Computed values

- Co₂Ga₂Y (I4/mmm), Ta(Y), 1 in 5: r2SCAN+rVV10 density of states within about 0.4 eV of the Fermi level 0.604 states/eV per atom
- ScPd7P2 (I4/mmm), neutral P-on-Pd antisite (11-fold site), 30-atom cell: GGA-PBEsol density of states within about 0.4 eV of the Fermi level 0.421 states/eV per atom
- Ag₄Au₄Cu₂Mn (Cm): HSE06 density of states within about 0.4 eV of the Fermi level 0.235 states/eV per atom, spin polarisation near the Fermi level -5.08 %, largest spin moment on one atom 4.520 μB
- IrMg₆ (Cmcm): optB88-vdW density of states within about 0.4 eV of the Fermi level 0.450 states/eV per atom